Computed values

With HSE06, we obtain for N(S) in zinc-blende ZnS (#216) (net spin 0 μB at charge +1 and 1 μB at charge 0) (remark: it has rearranged away from the named sites) a mass-weighted displacement ΔQ between the charge states (+1/0) of 10.43 amu^½ Å and a largest displacement of an atom between the charge states (+1/0) of 1.00 Å.

Calculations on Bi on Si's site next to interstitial N in diamond cubic Si (Fd-3m) (net spin 1 μB at charge +1 and 0 μB at charge 0) with DD-r²SCAN (remark: such values missed their lab check) yield a vertical emission energy if radiative (electron capture at charge +1) of 0.42 eV, a vertical photoionization energy (electron release from charge 0) of 1.10 eV, a vertical emission energy if radiative (hole capture at charge 0) of 0.05 eV and a vertical photoionization energy (hole release from charge +1) of 0.73 eV.

With HSE06, we obtain for Mn(Hf) in zircon-type hafnium(IV) silicate (charge +2, spin 5/2, about Cs symmetry, nucleus: Mn with 6 O at 1.85 to 2.07 Å, part of the defect and with the most spin) (remark: transition-metal guests' couplings missed their lab check; the orbital term is left out, and may be large) a principal ⁵⁵Mn hyperfine value (smallest in size) of -81.6 MHz, a principal ⁵⁵Mn hyperfine value (middle in size) of -86.7 MHz, a principal ⁵⁵Mn hyperfine value (largest in size) of -86.9 MHz and a core-polarization part of the isotropic ⁵⁵Mn hyperfine coupling of -158 MHz.

With HSE06 + a hydrogenic model with r²SCAN's band mass, we obtain for Cᵢ in α-tin(II) oxide (remark: an unsure finite-size correction; a lower state may be missing; this method missed its lab check) a transition level above valence band (+2/+1) of 0.29 eV, a transition level below conduction band (+2/+1) of 0.04 eV, a transition level above valence band (+1/0) of 0.32 eV and a transition level below conduction band (+1/0) of 0.01 eV.

Calculations on an O atom (of a hydroxyl; neighbours Ga at 1.84 Å (which has 4 O), Zn at 2.05 Å (4 O); H at 0.981 Å; 0.98 Å from the defect) at interstitial H (charge +1; as a hydroxyl; nearest metals Ga at 2.4 Å, Zn at 2.5 Å, Ga at 3.1 Å, Ga at 3.2 Å and Ga at 3.3 Å) in amorphous In-Ga-Zn-O (In:Ga:Zn = 1:4:1) with LAK on r²SCAN geometries (remark: such values missed their lab check; a learned potential made the glass; includes a lasting rearrangement of the glass) yield a quadrupole coupling C_Q of ¹⁷O of 7.34 MHz and a field-gradient asymmetry η of 0.74.

With HSE06, we obtain for B(Mg) in rock-salt magnesium monoxide (net spin 0 μB at charge +1 and 1 μB at charge 0) (remark: from an extrapolated curve; such barriers missed their lab check, and real ones can be far lower) a classical capture barrier from the configuration-coordinate curves (electron capture at charge +1) of 0.14 eV, a Marcus capture barrier (electron capture at charge +1) of 0.15 eV and a Marcus capture barrier (hole capture at charge 0) of 1.88 eV.

Calculations on F⁻-induced scission of the Si-Br bond of the halogen-etched Si model cluster Si(SiH₃)₃-Br in water (1 further explicit water, etchant at 1 mol/L, associative path) with ωB97M-V/SMD//B3LYP-D4 (remark: this method missed its lab check; rough, as its top isn't a saddle; with so few waters the barrier may be far off) yield a Gibbs energy barrier at 25 °C (largest rise from the reactants or any minimum reached first) of 21.1 kJ/mol and a log10 of the Eyring rate per bond in s⁻¹ (25 °C, 1 mol/L of etchant) of 9.1.

Calculations on Ca(Al) in α-aluminum(III) oxide (charge 0, spin 1/2, about C1 symmetry, nucleus: Al with 6 O at 1.80 to 2.15 Å, 1.86 Å from the atom with the most spin) with PBEsol on HSE06 geometries yield a quadrupole coupling eQVzz/h of ²⁷Al of -6.66 MHz and a net spin on the atom (in its Voronoi cell) of -0.002 electrons.

Calculations on arsenic vacancy near the Al₂O₃/In₀.₅Ga₀.₅As(110) interface (9.1 Å into the In0.5Ga0.5As from interface 2, the lower (110) face of In0.5Ga0.5As against Al2O3, at a site bonded to 2 Ga + 2 In, Fermi level at the VBM of In0.5Ga0.5As, against grey As) with HISS (remark: one site in one model; not checked against measurements) yield a formation energy (charge +3) of 2.68 eV, a formation energy (charge +2) of 2.86 eV, a formation energy (charge +1) of 2.46 eV, a formation energy (charge 0) of 3.45 eV, a formation energy (charge -1) of 4.36 eV and a formation energy (charge -2) of 5.68 eV.

Calculations on cyclo[CH(O)CH₂CH₂CHCHCH₂CH₂CH]* + O* → cyclo[C(O)CH₂CH₂CHCHCH₂CH₂CH]* + OH* on Pt(111) with r²SCAN+rVV10//rev-vdW-DF2 (remark: not checked against measurements) yield a reaction energy (each species adsorbed separately) of -0.85 eV.

With rev-vdW-DF2 with spin-orbit coupling, we obtain for PtSSe (S-Pt-Se from the top) on ZrS₂ in the AbC AbC stacking (sites lettered from the bottom, anions in capitals, strained to a common lattice) (remark: not checked against measurements) a valence band maximum relative to the vacuum above (at 0.41 of the way from Γ to K) of -6.441 eV, a share of the valence band maximum on layer 1 from the bottom of 2 %, a share of the valence band maximum on layer 2 from the bottom of 98 %, a conduction band minimum relative to the vacuum above (at M) of -6.159 eV, a share of the conduction band minimum on layer 1 from the bottom of 98 % and a share of the conduction band minimum on layer 2 from the bottom of 2 %.

Calculations on the reaction PH3(g) → PH2* + H* (dissociative adsorption; PH2 goes to the B atom and H to the Ge atom) at the two atoms of one dimer (bare Ge and bare B) on clean Ge(001)-(2×1) surface (2.56 nm² cell) with HSE06-D3(BJ)//r²SCAN+rVV10 (remark: r2SCAN+rVV10 missed its lab check on barriers) yield an activation barrier (from the adsorbed state) of 1.01 eV, a transition-state energy (relative to the separated reactants) of -0.57 eV and a reverse barrier of 1.10 eV.

With HSE06 on r²SCAN geometries, we obtain for B on Ga's site at the Ga core of the 30° Shockley partial in GaSb (F-43m) (Burgers vector 1/6⟨112⟩, line along ⟨110⟩, glide plane (111), core structure: glide set, with its core atoms paired along the line, one defect per 17.3 Å of line) (remark: the same calculation in r2SCAN missed its lab check in Si; an electronic state is unsure) a binding energy to the dislocation (positive if they attract, Fermi level 0.1 eV above the valence band) of 0.36 eV and a binding energy to the dislocation (positive if they attract, Fermi level 0.69 eV above the valence band) of 0.36 eV.

Calculations on (111) cleavage with Cr replacing Rh atoms at the fracture plane in elemental rhodium (#225) (4.0 Cr per nm² or 1 per 4 primitive cells of the plane, neutral cell, cut between atomic planes 2.19 Å apart) with r2SCAN (remark: r2SCAN probably overstates the clean faces' magnetism) yield a largest atomic magnetic moment (rigidly separated, far apart) of 3.07 μB.

With r2SCAN, we obtain for F migration by the interstitial mechanism in ZrSiO4 (I41/amd) (path: the lowest for long-range travel along one line, charge +1) (remark: a rival form or path lies close; not checked against measurements) a lowest principal value of the saddle's elastic dipole less the ground state's orientation average (positive if it expands the crystal) of -11.9 eV, a middle principal value of the saddle's elastic dipole less the ground state's orientation average (positive if it expands the crystal) of -5.2 eV and a highest principal value of the saddle's elastic dipole less the ground state's orientation average (positive if it expands the crystal) of 2.6 eV.

Calculations on a hydroxyl's O at interstitial H (charge -1; with two electrons trapped on metals) in amorphous In-Ga-Zn-O (In:Ga:Zn = 4:1:1) with HSE06 ΔSCF on r²SCAN geometries (remark: a learned potential made the glass; some sites may ionize in a larger cell; some sites aren't minima in HSE06; most sites include a lasting rearrangement of the glass; most sites are probably less stable than at charge +1) yield a scatter (1σ) of the core-level O 1s binding-energy shift (over 30 sites) of 0.56 eV.